First-principles data

- gas-phase reaction AlH(CH3)2 + (CH3)3CNH2 → AlH((CH3)3CNH)(CH3) + CH4: ωB97X-D3(BJ) Δ_rS(298 K, 1 bar) -45.3 J/(mol K), reaction zero-point energy change ΔE_ZPE 1.0 kJ mol⁻¹
- bimolecular oxidative-addition reaction between Pt(CH3)2(CO)2(g) and SiH2Cl2(g) producing Pt(SiH2Cl)(CH3)2Cl(CO)2(g): ωB97X-D3(BJ) (remark: the path may end in a higher isomer of the product) Δ_rS(298 K, 1 bar) -175.0 J/(mol K), reaction zero-point energy change ΔE_ZPE 6.7 kJ mol⁻¹
- gas-phase reaction SiHCl(NH2)2 + NH3 → SiH(NH2)3 + HCl: ωB97X-D3(BJ) Δ_rS(298 K, 1 bar) -12.0 J/(mol K), reaction zero-point energy change ΔE_ZPE -7.5 kJ mol⁻¹
- gas-phase protolysis Ni(EtCp)2 + N2H4 → Ni(NH2NH)(EtCp) + EtCpH, EtCpH: 1-ethylcyclopentadiene: ωB97X-D3(BJ) Δ_rS(298 K, 1 bar) 6.3 J/(mol K), reaction zero-point energy change ΔE_ZPE 0.9 kJ mol⁻¹
- metathesis reaction WH(O)F3 + BH3 → WH2(O)F2 + BH2F in the gas phase: ωB97X-D3(BJ) Δ_rS(298 K, 1 bar) 18.4 J/(mol K), reaction zero-point energy change ΔE_ZPE 4.4 kJ mol⁻¹
- the gas-phase protolysis SiBr2I2 + HI → SiBrI3 + HBr: ωB97X-D3(BJ) Δ_rS(298 K, 1 bar) -4.8 J/(mol K), reaction zero-point energy change ΔE_ZPE 1.1 kJ mol⁻¹
- metathesis reaction RhF6 + Al(C2H5)3 → Rh(C2H5)F5 + Al(C2H5)2F in the gas phase: ωB97X-D3(BJ) (remark: a species has a lower, rearranged form; a species is a high-lying quartet, not what would really form) Δ_rS(298 K, 1 bar) 46.7 J/(mol K), reaction zero-point energy change ΔE_ZPE -3.4 kJ mol⁻¹
- the gas-phase protolysis Rh(EtCp)(cod) + HCl → Rh(cod)Cl + EtCpH, EtCpH: 1-ethylcyclopentadiene, cod: 1,5-cyclooctadiene: ωB97X-D3(BJ) Δ_rS(298 K, 1 bar) 59.2 J/(mol K), reaction zero-point energy change ΔE_ZPE 8.2 kJ mol⁻¹
- gas-phase insertion reaction of SiHCl with ScBr3 giving Sc(SiHBrCl)Br2: ωB97X-D3(BJ) (remark: a species has a lower isomer; the bond is only partly broken in the product) Δ_rS(298 K, 1 bar) -156.9 J/(mol K), reaction zero-point energy change ΔE_ZPE 9.0 kJ mol⁻¹
- gas-phase oxidative addition Ru(cod)(CO)2 + HCl → RuH(cod)Cl(CO)2, cod: 1,5-cyclooctadiene: ωB97X-D3(BJ) Δ_rS(298 K, 1 bar) -154.0 J/(mol K), reaction zero-point energy change ΔE_ZPE 13.1 kJ mol⁻¹
- the gas-phase ligand exchange ReF6 + AlH(CH3)2 → ReHF5 + Al(CH3)2F: ωB97X-D3(BJ) Δ_rS(298 K, 1 bar) 25.7 J/(mol K), reaction zero-point energy change ΔE_ZPE 7.5 kJ mol⁻¹
- gas-phase reaction of IrF6 with Al(N(CH3)2)3 giving Ir(N(CH3)2)F5 and Al(N(CH3)2)2F by ligand exchange: ωB97X-D3(BJ) (remark: spin-contaminated) Δ_rS(298 K, 1 bar) 36.4 J/(mol K), reaction zero-point energy change ΔE_ZPE -4.2 kJ mol⁻¹
- gas-phase reaction Ti(CH3O)Br3 + CH3OH → Ti(CH3O)2Br2 + HBr: ωB97X-D3(BJ) Δ_rS(298 K, 1 bar) -2.2 J/(mol K), reaction zero-point energy change ΔE_ZPE -11.6 kJ mol⁻¹
- the gas-phase protolysis Ta(CH3O)2(OH)3 + H2O → Ta(CH3O)(OH)4 + CH3OH: ωB97X-D3(BJ) Δ_rS(298 K, 1 bar) 17.6 J/(mol K), reaction zero-point energy change ΔE_ZPE 2.5 kJ mol⁻¹
- gas-phase reaction BCl3 + PH3 → BCl2PH2 + HCl: ωB97X-D3(BJ) Δ_rS(298 K, 1 bar) 8.2 J/(mol K), reaction zero-point energy change ΔE_ZPE -1.3 kJ mol⁻¹